[r²SCAN + T-matrix] InAs, F_As center, charge +2, F relaxed off the site (remark: not checked against measurements; the defect's scattering is probably a little low; a charged defect's resonance can depend on the cell's size; the host's gap nearly or wholly closes in this functional; rough, as a distortion around the defect is nearly unstable): lowest resonance frequency in phonon scattering from the phase shifts, including broad resonances = 1.2 THz
[r²SCAN + T-matrix] 3C-SiC (space group F-43m), La_C center, charge +3, La relaxed off the site (remark: not checked against measurements; the defect's scattering is probably a little low; a charged defect's resonance can depend on the cell's size): lowest resonance frequency in phonon scattering from the phase shifts, including broad resonances = 3.0 THz
[r²SCAN + T-matrix] cubic BN, O_i center, charge -2 (remark: not checked against measurements; the defect's scattering is probably a little low; a charged defect's resonance can depend on the cell's size): lowest resonance frequency in phonon scattering from the phase shifts, including broad resonances = 9.8 THz
[HSE06 (partly with r²SCAN force constants) + T-matrix] wurtzite AlN (space group P63mc), interstitial Co, charge -1 (remark: not checked against measurements; the defect's scattering is probably a little low; a charged defect's resonance can depend on the cell's size; from a small supercell, whose images affect the defect strongly): lowest resonance frequency in phonon scattering from the phase shifts, including broad resonances = 4.4 THz
[PBEsol (partly with r²SCAN force constants) + T-matrix] Ge, Si_i center, charge +2 (remark: not checked against measurements; from a small supercell, whose images affect the defect strongly; the host's gap nearly or wholly closes in this functional): lowest resonance frequency in phonon scattering from the phase shifts, including broad resonances = 3.6 THz
[HSE06 (partly with r²SCAN force constants) + T-matrix] C (space group Fd-3m), Hf on C's site, neutral (remark: not checked against measurements; from a small supercell, whose images affect the defect strongly): lowest resonance frequency in phonon scattering from the phase shifts, including broad resonances = 3.8 THz
[HSE06 (partly with r²SCAN force constants) + T-matrix] c-BAs, B vacancy, charge -3 (remark: not checked against measurements; from a small supercell, whose images affect the defect strongly; a lower structure may have been missed; this charge state may not be the stable one): lowest resonance frequency in phonon scattering from the phase shifts, including broad resonances = 5.1 THz
[HSE06 (partly with r²SCAN force constants) + T-matrix] beta-Si3N4, N vacancy, 6h N site, charge +1 (remark: not checked against measurements; the defect's scattering is probably a little low; a charged defect's resonance can depend on the cell's size; this method makes the pure crystal's conductivity far too high; a lower structure may have been missed; this charge state may not be the stable one): lowest resonance frequency in phonon scattering from the phase shifts, including broad resonances = 3.2 THz
[PBEsol (partly with r²SCAN force constants) + T-matrix] beta-Ga2O3 (space group C2/m), Bi on Ga's site, octahedral Ga site, neutral (remark: not checked against measurements): lowest resonance frequency in phonon scattering from the phase shifts, including broad resonances = 1.4 THz
[HSE06 (partly with r²SCAN force constants) + T-matrix] corundum (Al2O3), Ir_Al center, neutral (remark: not checked against measurements): lowest resonance frequency in phonon scattering from the phase shifts, including broad resonances = 4.8 THz
[r²SCAN + T-matrix] MgO, Re_Mg center, charge -1 (remark: not checked against measurements; the defect's scattering is probably a little low; a charged defect's resonance can depend on the cell's size): lowest resonance frequency in phonon scattering from the phase shifts, including broad resonances = 4.3 THz
[PBEsol (partly with r²SCAN force constants) + T-matrix] AlAs, Fe_i center, neutral, 2 unpaired electrons (remark: not checked against measurements; leaves out scattering by the defect's spin or reorientation): lowest resonance frequency in phonon scattering from the phase shifts, including broad resonances = 4.2 THz
[r²SCAN + T-matrix] ZnInGaO4 (space group R3m), interstitial As, ordered model, charge +3 (remark: not checked against measurements; the defect's scattering is probably a little low; a charged defect's resonance can depend on the cell's size; the real, disordered material conducts heat much less well; rough, as an atom is too loosely held to be harmonic): lowest resonance frequency in phonon scattering from the phase shifts, including broad resonances = 0.54 THz
[HSE06 (partly with r²SCAN force constants) + T-matrix] Si, Mn_Si center, charge +1, 2 unpaired electrons (remark: not checked against measurements; leaves out scattering by the defect's spin or reorientation; from a small supercell, whose images affect the defect strongly): lowest resonance frequency in phonon scattering from the phase shifts, including broad resonances = 2.5 THz